O2CH⁻ formation from Sn(O2CH)2 by gas-phase DEA with loss of neutral Sn(O2CH)
functional: r2SCAN-D4//ωB97X-D3(BJ)
remark: not checked against measurements
0 K thermochemical limit for the reaction: 0.80 eV

gas-phase dissociative ionization e⁻ + Nb(NtBu)F2 → NbF2 + NtBu⁺ (rearranged) + 2 e⁻
functional: PBE0-D3(BJ)//ωB97X-D3(BJ)
remark: not checked against measurements
0 K thermochemical limit for the reaction: 10.95 eV

the gas-phase dissociative ionization e⁻ + MeSO3H → CH2SO2OH⁺ (as loosely held pieces) + H + 2 e⁻, parent molecule: methanesulfonic acid
functional: B2GP-PLYP-D3(BJ)//ωB97X-D3(BJ)
remark: not checked against measurements; DFT may falsely share the charge between the ion's pieces
0 K thermochemical limit for the reaction: 11.05 eV

gas-phase dissociative electron attachment e⁻ + HfCp → Hf + Cp⁻
functional: CCSD(T)//ωB97X-D3(BJ)
remark: not checked against measurements; spin-contaminated; an atom's spin-orbit lowering may be too small
0 K thermochemical limit for the reaction: 2.56 eV

dissociative electron ionisation of an isolated WF5Cl molecule into WF4Cl⁺, atomic fluorine and 2 outgoing electrons
functional: r2SCAN-D4//ωB97X-D3(BJ)
remark: not checked against measurements
0 K thermochemical limit for the reaction: 13.57 eV

the gas-phase dissociative ionization e⁻ + WOCl4(PMe3) → WOCl3(PMe3) + Cl⁺ + 2 e⁻
functional: PBE0-D3(BJ)//ωB97X-D3(BJ)
remark: not checked against measurements
0 K thermochemical limit for the reaction: 15.19 eV

gas-phase dissociative ionization e⁻ + AsCl2(NEt2) → AsCl(NEt2) + Cl⁺ + 2 e⁻
functional: PBE0-D3(BJ)//ωB97X-D3(BJ)
remark: not checked against measurements
0 K thermochemical limit for the reaction: 16.28 eV

gas-phase dissociative ionization e⁻ + Rh(CO)(CNMe) → Rh(CNMe)⁺ + CO + 2 e⁻, CNMe: methyl isocyanide
functional: CCSD(T)//ωB97X-D3(BJ)
remark: not checked against measurements
0 K thermochemical limit for the reaction: 8.44 eV

the gas-phase dissociative ionization e⁻ + YH(vinyl)2 → YH(vinyl)⁺ + C2H3 + 2 e⁻
functional: B2GP-PLYP-D3(BJ)//ωB97X-D3(BJ)
remark: not checked against measurements
0 K thermochemical limit for the reaction: 9.26 eV

loss of neutral PH3 on electron ionization of gas-phase Cu(PH3) to leave Cu⁺ and 2 free electrons
functional: B2GP-PLYP-D3(BJ)//ωB97X-D3(BJ)
remark: not checked against measurements
0 K thermochemical limit for the reaction: 8.32 eV

the gas-phase dissociative ionization e⁻ + H2NO → HNO + H⁺ + 2 e⁻
functional: CCSD(T)//ωB97X-D3(BJ)
remark: not checked against measurements
0 K thermochemical limit for the reaction: 16.21 eV

gas-phase dissociative electron attachment e⁻ + B(NHMe)3 → B(NHMe)2⁻ + NHMe
functional: ωB97M-V//ωB97X-D3(BJ)
remark: not checked against measurements
0 K thermochemical limit for the reaction: 4.97 eV

the gas-phase dissociative electron attachment e⁻ + SiH2F2 → SiH2F⁻ + F
functional: PBE0-D3(BJ)//ωB97X-D3(BJ)
remark: not checked against measurements
0 K thermochemical limit for the reaction: 5.16 eV

gas-phase dissociative ionization e⁻ + AlMe(OSiMe3) → AlMe + OSiMe3⁺ (rearranged) + 2 e⁻
functional: PBE0-D3(BJ)//ωB97X-D3(BJ)
remark: not checked against measurements
0 K thermochemical limit for the reaction: 10.23 eV

dissociative electron ionisation of an isolated AlCl2(NH3) molecule into AlCl(NH3)⁺, atomic chlorine and 2 outgoing electrons
functional: CCSD(T)//ωB97X-D3(BJ)
remark: not checked against measurements
0 K thermochemical limit for the reaction: 10.97 eV

gas-phase dissociative ionization e⁻ + S(OH)(OEt) → S(OH)⁺ + OEt + 2 e⁻
functional: CCSD(T)//ωB97X-D3(BJ)
remark: not checked against measurements; a structure keeps a stray imaginary mode
0 K thermochemical limit for the reaction: 12.22 eV